First-principles data

Calculations on LaMo2Si2C [P4/mmm, no. 123] (+2.4% [110] uniaxial strain) with PET-OMAD-S (machine-learned potential) yield a lowest q = 0 optical phonon frequency ν_opt (minus sign if imaginary) of 103.3 cm-1.
With vdW-DF2, we obtain for Mg2Al2Te4Se [P-3m1, no. 164] (+0.5% [1-100] uniaxial strain) a lowest q = 0 optical phonon frequency ν_opt (minus sign if imaginary) of -38.23 cm-1.
With DFT (PBEsol), we obtain for cristobalite-type boron arsenate (+1.2% equibiaxial strain in (110)) a lowest q = 0 optical phonon frequency ν_opt (minus sign if imaginary) of 194.7 cm-1, a Tr(κ_L)/3 at 300 K of 35.74 W m-1 K-1, a κ_L perpendicular to c at 300 K of 37.04 W m-1 K-1, a lattice thermal conductivity parallel to c (300 K) of 33.13 W m-1 K-1 and an average lattice thermal conductivity of the isotopically pure crystal at 300 K of 35.82 W m-1 K-1.
Calculations on Y2H2SeS3 [Pm, no. 6] ([010] axis strained by +1.5%, remaining dimensions unchanged) with PET-OMat-S+D3(BJ) (machine-learned potential) yield a lowest q = 0 optical phonon frequency ν_opt (minus sign if imaginary) of 63.82 cm-1.
Calculations on Pb3SnS4 [R-3m, no. 166] (external pressure of 2 GPa) with PET-MAD-S 1.6 (machine-learned potential) yield a lowest q = 0 optical phonon frequency ν_opt (minus sign if imaginary) of 37.83 cm-1.
With DFT (PBEsol), we obtain for CaMnSi2O6 [R-3, no. 148] (-2% [11-20] uniaxial strain) a lowest q = 0 optical phonon frequency ν_opt (minus sign if imaginary) of 101.4 cm-1.
With DFT (PBEsol), we obtain for Ti6C [P-31m, no. 162] (fixed Ti6N cell) a lowest q = 0 optical phonon frequency ν_opt (minus sign if imaginary) of 124.2 cm-1.
Calculations on Ti3SnC [Pm-3m] with DFT-LDA yield a lowest q = 0 optical phonon frequency ν_opt (minus sign if imaginary) of 171.9 cm-1.
With r2SCAN meta-GGA, we obtain for ordered GeS0.5Te0.5 [I-42d, no. 122] a lowest q = 0 optical phonon frequency ν_opt (minus sign if imaginary) of -100.5 cm-1.
With MEAM (force field), we obtain for Mn2Fe3 [Fmmm, no. 69] (external pressure of 6 GPa) a lowest q = 0 optical phonon frequency ν_opt (minus sign if imaginary) of 62.17 cm-1.
With r2SCAN meta-GGA, we obtain for TiNb2Co [Imm2, no. 44] (fixed TiMo2Co cell) a lowest q = 0 optical phonon frequency ν_opt (minus sign if imaginary) of 126.0 cm-1.
Calculations on MnCo2Zn4 [R-3m, no. 166] with r2SCAN meta-GGA yield a lowest q = 0 optical phonon frequency ν_opt (minus sign if imaginary) of 109.4 cm-1.